Simulation summary

Compound & Symmetry & System & Theory & Result \\
\hline
strontium cobalt zinc oxide (Sr3CoZnO6) & R-3c, No. 167 & - & DFT (r2SCAN) & near-Fermi-level density of states (DOS, window half-width ≈ 0.4 eV) 0.263 states/eV per atom; DOS spin polarization near E_F -96.47 %; maximum atom-resolved spin moment 0.747 μ_B \\
intermetallic ScTaAl4 & F-43m, No. 216 & Hf_{Sc}, 1 out of 4 & HSE03 & near-Fermi-level density of states (DOS, window half-width ≈ 0.4 eV) 0.260 states/eV per atom \\